First-principles data

r²SCAN and r²SCAN+rVV10 gives monoclinic ZnSn2Se4 (C2) a highest polar longitudinal frequency of 244 cm-1.
r²SCAN+rVV10 and HSE06 predicts that orthorhombic C6H4Cl2N2NiS (Pmma) has a highest polar longitudinal frequency of 3228 cm-1.
r²SCAN and r²SCAN+rVV10 predicts that triclinic SbSeS5 (P1) has a highest polar longitudinal frequency of 492 cm-1.
r2SCAN gives orthorhombic Sc3AsO7 (C222_1) a highest polar longitudinal frequency of 873 cm-1.